DFT results

With DFT (r2SCAN), we obtain for F segregant at the N-terminated Ir(111)/TiN(111) coincidence interface (1.02 nm² of interface per solute atom, surface cell ratio 16:13, relative rotation 13.9°, residual TiN strain 0.8% / 0.8%) (remark: this method missed its lab check; an idealized interface, with no sites tried inside the TiN) a Rice-Wang change in work of separation per solute atom, solute on the Ir fracture surface (negative if embrittling) of -1.03 eV and a solute-induced change in work of separation, with the solute on the Ir side after fracture of -0.16 J m-2.

With r2SCAN-D4/SMD//B3LYP-D4 with no outer waters and a literature proton hydration energy, we obtain for the aqueous equilibrium [GeCl3(OH)] + H2O ⇌ [GeCl3(OH)2]⁻ + H⁺ (remark: the same calculation in ωB97M-V/SMD missed its lab check; the method's mean absolute error on like measurements is 4.0 log units) a dissociation constant (pKa, 25 °C) of -1.1.

With r2SCAN ΔSCF on r2SCAN+rVV10 geometries, we obtain for an N atom (in C4H13HfN2O; bonded to 2 C and Hf; one of 2 alike) of the adsorbed product of the step O-Hf(C5H5)(NMe2)2* + H2O → O-Hf(NMe2)2(OH)* + CpH (earlier: HfCp(NMe2)3 binds at O-H and loses NMe2 as HNMe2) on (101) face of alpha-cristobalite SiO2 carrying 4.9 hydroxyls per square nanometre as single silanols (0.61 nm⁻² coverage) (remark: not checked against measurements; the product may have lower forms) a nitrogen 1s binding energy relative to that of N bonded to 2 C and one Hf in cyclopentadienyl tris(dimethylamino)hafnium vapour of 0.58 eV, an initial-state contribution to the N 1s core-level shift relative to N bonded to 2 C and Hf in gas-phase HfCp(NMe2)3 of 0.94 eV and a final-state contribution to the N 1s core-level shift relative to N bonded to 2 C and Hf in gas-phase HfCp(NMe2)3 of -0.36 eV.

With hybrid DFT (HSE06), we obtain for an interstitial copper atom in c-BAs (in the q = +1 charge state) a direction-independent on-site spring constant k of copper of 7.1 eV/Å².